Computed values

formula & space group & method & remark & formation energy [eV/atom] & experiment \\
\hline
Lu2CuAu & Fm-3m & PET-OMat-S (machine-learned potential) & - & -0.60 & - \\
Hf-Li-In compound Hf$_{2}$LiIn & P4/mmm, tetragonal & rSCAN & - & 0.08 & - \\
Ge1 S3 Zn1 & R$\bar{3}$, rhombohedral & HSE & - & -0.41 & - \\
zinc copper silicide ZnCu$_{6}$Si & P$\bar{6}$m2, hexagonal & TM & doubtful: it includes the strain energy of another functional's geometry & -0.12 & - \\
zinc mercury telluride ZnHg$_{3}$Te$_{4}$ & R3m, rhombohedral & LDA & - & -0.20 & - \\
Hf4Mo & I4/m & HSE & - & 0.01 & - \\
In4 P1 Sb3 & Amm2, orthorhombic & GGA-PBEsol & - & -0.07 & - \\
Ga1 Ge3 In2 La3 Y3 & C2, monoclinic & r²SCAN & - & -0.80 & - \\
CsIBr2 & R-3m & r²SCAN & - & -1.28 & - \\
K2MgSnTe4 & I-42m & PET-OMAD-S (machine-learned potential) & - & -0.73 & - \\
Ta-Au-In compound Ta$_{2}$Au$_{2}$In & I4/mmm, tetragonal & PET-OMAD-S (machine-learned potential) & - & -0.04 & - \\
LaPt & P63/mmc & GGA-PBEsol & - & -1.06 & LaPt (Cmcm): formation enthalpy = -199 kJ/mol (298 K, high temperature calorimetry) \\
C2 Ge1 O4 & C2/c, monoclinic & r2SCAN+rVV10 & - & -1.18 & - \\
magnesium cadmium telluride MgCd$_{2}$Te$_{3}$ & Pm, monoclinic & MACE-MPA-0 (machine-learned potential) & - & -0.63 & - \\
magnesium mercury oxide MgHgO$_{2}$ & R$\bar{3}$m, rhombohedral & PBEsol+D3(BJ) & - & -1.64 & - \\
Ti-Hf-Bi compound Ti$_{2}$HfBi & P4/mmm, tetragonal & PET-OMat-S (machine-learned potential) & - & -0.09 & - \\
scandium yttrium aluminum nitride Sc$_{2}$YAl$_{2}$N$_{5}$ & R$\bar{3}$m, rhombohedral & HSE & doubtful: it includes the strain energy of another functional's geometry & -1.58 & - \\
Ba-La-Ir compound BaLa$_{2}$Ir & R3m, rhombohedral & r²SCAN & - & -0.50 & - \\
Be1 Ge1 Na2 S3 Se1 & P1, triclinic & r²SCAN & - & -1.02 & - \\
indium gallium aluminum oxide In$_{5}$GaAl$_{2}$O$_{12}$ & P1, triclinic & MACE-MPA-0 (machine-learned potential) & - & -2.09 & - \\
Ge1 Si1 W1 & P3$_{2}$12, trigonal & LAK & - & 0.13 & - \\
Sr-Mg-Cu compound SrMgCu$_{2}$ & R$\bar{3}$m, rhombohedral & BEEF-vdW & - & -0.12 & - \\
scandium zirconium phosphide ScZrP$_{2}$ & R$\bar{3}$m, rhombohedral & HSE & - & -1.64 & - \\
Sr2Pd2SbAs & C2/m & vdW-DF2 & - & -0.94 & - \\